harmonic transition-state theory on optB88-vdW//rev-vdW-DF2 gives the reaction AlH2(acac)* → AlH(acac)* + H* on Ru(0001) (acac: acetylacetonate) (remark: the same calculation in rev-vdW-DF2 missed its lab check on barriers) a log₁₀ of the forward rate constant k_f (s⁻¹) at 200 °C of 12.8, a log₁₀ of the forward rate constant k_f (s⁻¹) at 300 °C of 12.9, a log₁₀ of the forward rate constant k_f (s⁻¹) at 400 °C of 13.0, a log10(k_rev/s⁻¹) at 300 °C, per site at unit coverages of 13.0 and a log10 of the reaction probability per incident gas molecule at 300 °C of 0.0. PBEsol on HSE06 geometries predicts that a vacancy of Si next to interstitial O in 4H-SiC (space group P63mc) (4H polytype, charge +1, spin 1/2, on the hexagonal site of Si, about Cs symmetry, nucleus: C with 3 Si at 1.84 Å, with the most spin) (remark: a lower, rearranged state exists) has an isotropic ¹³C hyperfine coupling constant of 69.8 MHz, an anisotropic ¹³C HFC A_aniso (A∥ = A_iso + 2A_aniso) of 53.3 MHz and a ∫(ρ↑ − ρ↓) dV over the atom's Voronoi cell of 0.601 electrons.